Calculated properties

compound & system & theory & remark & result \\
\hline
Mo substituting for one Al atom in the outermost atomic layer of Al-terminated RuAl(100) & - & r²SCAN+rVV10 on rescaled rev-vdW-DF2 geometries & the same calculation in rev-vdW-DF2 missed its lab check on pure metals; magnetic, but relaxed without spin & ΔE$_{sub}$ (Mo from Mo(s), Al to Al(s)) 2.37 eV; segregation energy relative to the equivalent site 5.8 Å below the surface (negative if this site is favored) 1.82 eV \\
N in place of one Si atom 2.7 Å below the Si-terminated hexagonal MoSi2(10-11) surface & off-site relaxation of N & rev-vdW-DF2 & this method missed its lab check on pure metals & formation energy of substitutional N at the Si site relative to NH$_3$(g) − 3/2 H$_2$(g) and Si(s) 2.53 eV; segregation energy relative to the equivalent site 4.5 Å below the surface (negative if this site is favored) -0.99 eV \\
Cu(110) with one Cu atom 2.5 Å below the surface replaced by B & - & r²SCAN+rVV10 on rescaled rev-vdW-DF2 geometries & the same calculation in rev-vdW-DF2 missed its lab check on pure metals & formation energy of substitutional B at the Cu site relative to BH$_3$(g) − 3/2 H$_2$(g) and Cu(s) 0.67 eV \\
one titanium atom incorporated on the niobium sublattice of NbSi$_2$ at 1.2 Å below the silicon-terminated (10-12) face & - & BEEF-vdW on rescaled rev-vdW-DF2 geometries & the same calculation in rev-vdW-DF2 missed its lab check on pure metals & ΔE$_{sub}$ (Ti from Ti(s), Nb to Nb(s)) -0.08 eV; segregation energy relative to the equivalent site 4.1 Å below the surface (negative if this site is favored) -0.18 eV \\
Ti in place of one Rh atom 1.2 Å below the Rh(110) surface & - & RPBE on rescaled rev-vdW-DF2 geometries & the same calculation in rev-vdW-DF2 missed its lab check on pure metals & ΔE$_{sub}$ (Ti from Ti(s), Rh to Rh(s)) -2.56 eV; segregation energy relative to the equivalent site 5.2 Å below the surface (negative if this site is favored) -0.13 eV \\
substitutional Al at the Ni site 0.3 Å below the Ni/Si-terminated NiSi(111) surface & lattice constants ordered b < a < c & RPBE on rescaled rev-vdW-DF2 geometries & the same calculation in rev-vdW-DF2 missed its lab check on pure metals & E$_{sub}$ (Al from Al(s), Ni to FM Ni(s)) 0.80 eV; segregation energy relative to the equivalent site 4.0 Å below the surface (negative if this site is favored) -0.99 eV \\
Si-terminated tetragonal WSi$_2$(112) surface with one Si atom at 2.5 Å depth replaced by Mo & - & rev-vdW-DF2 & this method missed its lab check on pure metals & ΔE$_{sub}$ (Mo from Mo(s), Si to Si(s)) 1.76 eV; segregation energy relative to the equivalent site 4.4 Å below the surface (negative if this site is favored) -0.29 eV \\
H substituting for one Si atom in the outermost atomic layer of Si-terminated CoSi$_2$(111) & H sits at the side of the vacancy, whose formation is included & RPBE on rescaled rev-vdW-DF2 geometries & the same calculation in rev-vdW-DF2 missed its lab check on pure metals; the thin clean slab is slightly more stable with its upper planes slid; metastable, as the impurity lies lower away from the site & substitution energy (H taken from gaseous ½ H2, Si returned to solid Si) 1.35 eV; segregation energy relative to the equivalent site 6.1 Å below the surface (negative if this site is favored) -0.75 eV \\
Ge substituting for one Al atom in the outermost atomic layer of Al-terminated Al$_3$Ta(110) & - & r²SCAN+rVV10 on rescaled rev-vdW-DF2 geometries & the same calculation in rev-vdW-DF2 missed its lab check on pure metals & ΔE$_{sub}$ (Ge from Ge(s), Al to Al(s)) -0.07 eV; segregation energy relative to the equivalent site 5.3 Å below the surface (negative if this site is favored) -0.65 eV \\
Pd(100) with one Pd atom 1.9 Å below the surface replaced by Ta & - & r²SCAN+rVV10 on rescaled rev-vdW-DF2 geometries & the same calculation in rev-vdW-DF2 missed its lab check on pure metals & ΔE$_{sub}$ (Ta from Ta(s), Pd to Pd(s)) -3.46 eV; segregation energy relative to the equivalent site 3.9 Å below the surface (negative if this site is favored) -0.22 eV \\
one O atom filling a single Ti vacancy 1.8 Å beneath the Si-terminated (111) facet of TiSi$_2$ (C54) & indexed with a < b < c, O off-site after relaxation & rev-vdW-DF2 & this method missed its lab check on pure metals; the clean surface is partly reconstructed; metastable, as the impurity lies over 1 eV lower away from the site & O_Ti defect formation energy with chemical potentials from gas-phase H$_2$O minus H$_2$ for O and the elemental solid for Ti 3.01 eV; segregation energy relative to the equivalent site 4.7 Å below the surface (negative if this site is favored) -0.35 eV \\
O_Si in CsCl-type RuSi(110) (Ru/Si termination, site depth 2.1 Å) & off-site relaxation of O & BEEF-vdW on rescaled rev-vdW-DF2 geometries & the same calculation in rev-vdW-DF2 missed its lab check on pure metals; metastable, as the impurity lies over 1 eV lower away from the site & O_Si defect formation energy with chemical potentials from gas-phase H$_2$O minus H$_2$ for O and the elemental solid for Si 4.29 eV; segregation energy relative to the equivalent site 4.2 Å below the surface (negative if this site is favored) 0.67 eV \\